Sc2In2GaN5 [R3m, #160], oxygen-for-nitrogen substitution (next to 3 In and 3 Sc), 1 in 20 by PBEsol -> substitution energy E_sub -2.56 eV
Ga2Al2AsSb3 [R3m, #160], cadmium-for-aluminum substitution (site 1 of 2), 1 in 8 by LDA (remark: doubtful: it includes the strain energy of another functional's geometry) -> substitution energy E_sub 0.90 eV
Al3NO3 [R-3m, #166], carbon-for-nitrogen substitution, 1 in 4 by PBEsol -> substitution energy E_sub 5.12 eV
CuSb2GaTe5 [P3m1, #156], bismuth-for-tellurium substitution (site 5 of 5), 1 in 20 by SevenNet-0 (machine-learned potential) (remark: doubtful: it includes the strain energy of another functional's geometry) -> substitution energy E_sub 0.50 eV
In5Al3P2Sb6 [Pm], N substituting for P (next to 3 Al and 1 In), 1 in 4 by SevenNet-0 (machine-learned potential) -> substitution energy E_sub 0.91 eV
indium(I) bromide (InBr) [Cmcm, #63], sulfur-for-bromine substitution, 1 in 12 by PET-MAD-S 1.6 (machine-learned potential) -> substitution energy E_sub 0.93 eV
Sc3TiN4 [Pm-3m, #221], indium-for-titanium substitution, 1 in 4 by PBE -> substitution energy E_sub 4.57 eV
ScSnSe2I [I-4m2, #119], lithium-for-tin substitution, 1 in 5 by PBE (remark: doubtful) -> substitution energy E_sub -1.22 eV
In5PAs4 [Cm], Te substituting for As (site 1 of 4), 1 in 12 by PBEsol (remark: doubtful) -> substitution energy E_sub 0.26 eV
Hf5GaSn3 [P63/mcm], Ti substituting for Hf (8-fold site), 1 in 20 by PBEsol -> substitution energy E_sub 0.04 eV
ordered Hf0.5Zr0.5S2 [P-3m1, #164], antimony-for-sulfur substitution (next to 3 Hf), 1 in 16 by r2SCAN+D3(BJ) -> substitution energy E_sub 3.59 eV
AlB2-type vanadium diboride, phosphorus-for-boron substitution, 1 in 16 by LDA (remark: doubtful: it includes the strain energy of another functional's geometry) -> substitution energy E_sub 3.42 eV
ordered AlP0.5As0.5 [Cm, #8], zinc-for-aluminum substitution (next to 1 As and 3 P), under -3.6% of biaxial strain in the (11-20) plane ({110} on the underlying cubic axes), 1 in 18 by r2SCAN (remark: doubtful: it includes the strain energy of another functional's geometry) -> substitution energy E_sub 1.50 eV
FePtPd2Ni4 [P4mm, #99], iridium-for-platinum substitution, 1 in 4 by PBEsol -> substitution energy E_sub 0.65 eV
ordered Cd0.5Hg0.5S [P3m1, #156], phosphorus-for-sulfur substitution (next to 1 Cd and 3 Hg), 1 in 18 by PBE -> substitution energy E_sub 1.54 eV
ordered In0.75Al0.25P [P-42m, #111], lead-for-aluminum substitution, under -2.4% of biaxial strain in the (001) plane, 1 in 4 by PBEsol -> substitution energy E_sub 2.40 eV